When a Ga atom (neighbours O at 1.80, 1.83 and 1.89 Å; H at 1.58 Å; nearest metal Zn at 2.82 Å; 1.58 Å from the defect) at an O vacancy holding one H (charge 0; as H on metal; the missing O was bonded to 2 Ga and 1 Zn; nearest metals Ga at 1.8 Å, Ga at 1.8 Å, Zn at 1.9 Å, Zn at 3.3 Å and Zn at 3.4 Å) in gallium zinc oxide (amorphous, 1 Ga per 5 Zn) is calculated with LAK on r²SCAN geometries (remark: a learned potential made the glass; it may ionize in a larger cell; this form is never the stable one in HSE06), the s contribution to the local spin moment in the PAW sphere is 0.000 electrons, the p-orbital spin population in the atom's PAW sphere is 0.004 electrons and the on-site d spin population (PAW sphere) is 0.009 electrons. When an In atom (neighbours O at 2.15, 2.17, 2.20, 2.21, 2.35 and 2.55 Å; H at 2.33 Å; nearest metal Ga at 3.07 Å; 2.15 Å from the defect) at an O vacancy holding one H (charge 0; as H on metal; the missing O was bonded to 1 In and 3 Zn; nearest metals Zn at 1.8 Å, Zn at 1.9 Å, In at 2.1 Å, Zn at 2.3 Å and Zn at 3.4 Å) in low-density amorphous structure of InGaZnO4 at 4.75 grams per cubic centimetre is calculated with HSE06 on r²SCAN geometries (remark: a learned potential made the glass; this form is never the stable one in HSE06), the s contribution to the local spin moment in the PAW sphere is 0.003 electrons, the p-orbital spin population in the atom's PAW sphere is 0.001 electrons and the on-site d spin population (PAW sphere) is 0.001 electrons. When an In atom (neighbours O at 2.09, 2.10, 2.12, 2.17 and 2.24 Å; nearest metal Zn at 3.07 Å; 3.22 Å from the defect) at an O vacancy with one H 2.8 Å away (charge 0; as H on metal; the missing O was bonded to 2 In, 1 Ga and 1 Zn; the metals nearest to the vacant site are In at 1.2 Å, Zn at 1.9 Å, Ga at 2.5 Å, In at 3.2 Å and Zn at 3.4 Å) in a-InGaZnO (In:Ga:Zn = 1:3:6) is calculated with r2SCAN meta-GGA (remark: a learned potential made the glass; it may ionize in a larger cell; this form is never the stable one in HSE06), the s contribution to the local spin moment in the PAW sphere is 0.002 electrons, the p-orbital spin population in the atom's PAW sphere is 0.000 electrons and the on-site d spin population (PAW sphere) is 0.000 electrons. We ran r2SCAN meta-GGA on an O atom (neighbours Ga at 1.94 Å (which has 5 O), Ga at 1.96 Å (4 O), In at 2.20 Å (4 O), In at 2.54 Å (6 O); 2.74 Å from the defect) at an O vacancy with one H 2.8 Å away (charge 0; as H on metal; the missing O was bonded to 1 In, 1 Ga and 2 Zn; the metals nearest to the vacant site are Ga at 2.0 Å, In at 2.0 Å, Zn at 2.2 Å, Zn at 2.5 Å and In at 3.6 Å) in a-InGaZnO (In:Ga:Zn = 3:2:1) (remark: a learned potential made the glass; it may ionize in a larger cell; this form is never the stable one in HSE06) and found that its s contribution to the local spin moment in the PAW sphere is 0.013 electrons and its p-orbital spin population in the atom's PAW sphere is 0.081 electrons. We ran HSE06 on r²SCAN geometries on a Zn atom (neighbours O at 1.94, 2.02, 2.03 and 2.04 Å; nearest metal In at 3.03 Å; 2.08 Å from the defect) at an O vacancy holding one H (charge 0; as H on metal; the missing O was bonded to 2 Ga and 1 Zn; nearest metals Ga at 1.8 Å, Ga at 1.9 Å, Zn at 2.1 Å, Zn at 3.5 Å and In at 3.7 Å) in a-InGaZnO (In:Ga:Zn = 1:4:1) (remark: a learned potential made the glass; it may ionize in a larger cell; this form is never the stable one in HSE06) and found that its s contribution to the local spin moment in the PAW sphere is 0.008 electrons, its p-orbital spin population in the atom's PAW sphere is 0.011 electrons and its on-site d spin population (PAW sphere) is 0.009 electrons. When a Ga atom (neighbours O at 1.83, 1.84, 1.89 and 1.91 Å; nearest metal Zn at 3.09 Å; 4.34 Å from the defect) at an O vacancy with one H 2.1 Å away (charge 0; as H on metal; the missing O was bonded to 1 Ga and 3 Zn; the metals nearest to the vacant site are Ga at 1.7 Å, Zn at 2.1 Å, Zn at 2.4 Å, Zn at 2.4 Å and Zn at 3.3 Å) in gallium zinc oxide (amorphous, 1 Ga per 2 Zn) is calculated with LAK on r²SCAN geometries (remark: a learned potential made the glass; it may ionize in a larger cell; this form is never the stable one in HSE06), the s contribution to the local spin moment in the PAW sphere is 0.006 electrons, the p-orbital spin population in the atom's PAW sphere is 0.004 electrons and the on-site d spin population (PAW sphere) is 0.001 electrons. We ran LAK on r²SCAN geometries on a Zn atom (neighbours O at 1.90, 1.95 and 2.04 Å; nearest metal Ga at 2.68 Å; 2.38 Å from the defect) at an O vacancy (charge +1; the missing O was bonded to 2 Ga and 1 Zn; nearest metals Ga at 1.6 Å, Ga at 2.0 Å, Zn at 2.4 Å, Zn at 3.1 Å and Zn at 3.2 Å) in gallium zinc oxide (amorphous, 1 Ga per 1 Zn) (remark: a learned potential made the glass; this form is never the stable one in HSE06) and found that its s contribution to the local spin moment in the PAW sphere is 0.031 electrons, its p-orbital spin population in the atom's PAW sphere is 0.053 electrons and its on-site d spin population (PAW sphere) is 0.021 electrons. When an O atom (neighbours In at 2.10 Å (which has 4 O), In at 2.14 Å (6 O), In at 2.17 Å (5 O), In at 2.52 Å (6 O); 2.51 Å from the defect) at an O vacancy with one H 3.3 Å away (charge 0; as H on metal; the missing O was bonded to 3 In; the metals nearest to the vacant site are In at 1.6 Å, In at 2.1 Å, In at 2.4 Å, In at 3.1 Å and In at 3.8 Å) in In2O3 in the amorphous state is calculated with r2SCAN meta-GGA (remark: a learned potential made the glass; this form is never the stable one in HSE06), the s contribution to the local spin moment in the PAW sphere is 0.007 electrons and the p-orbital spin population in the atom's PAW sphere is 0.056 electrons.